## HfRh3Ge2 (P63/mmc, no. 194), Nb at the Hf position, on 1 of 6 sublattice sites
PBEsol results
substitution energy: 1.38 eV

## PtAu5Sn6Sb6 (R3, no. 146), close dopant pair
r2SCAN results
unit-cell parameter a: 13.67 Å
unit cell dimension c: 16.77 Å
d_min(Pt–Pt): 2.836 Å

## Hf5In (P4/mmm, no. 123), Sc at the Hf position (site 3 of 3), on 1 of 20 sublattice sites
r2SCAN results
unit-cell parameter a: 3.133 Å
unit cell dimension c: 13.64 Å
average distance from the impurity site to the 12 nearest atoms: 3.168 Å
change in cell volume per atom: 0.211 %

## Ir2PdGa3(110) surface (P4/mmm, no. 123), 6.2 Å thick
PBEsol results
E_surf: 1.63 J/m2

## tetragonal strontium hafnium oxide
r2SCAN results
average volume per atom: 13.6 Å³ per atom

## L12 Pu3Ga
r2SCAN results
remark: not the ground state
average volume per atom: 24.6 Å³ per atom

## MgNiP (P4/nmm, no. 129), Al at the Mg position, on 1 of 16 sublattice sites
PET-MAD-S 1.6 (machine-learned potential) results
substitution energy: 0.63 eV

## Zr3Te2 (I4/mmm), I substituting for Te, 1 in 10
HSE06+D3(BJ) results
substitution energy: 0.39 eV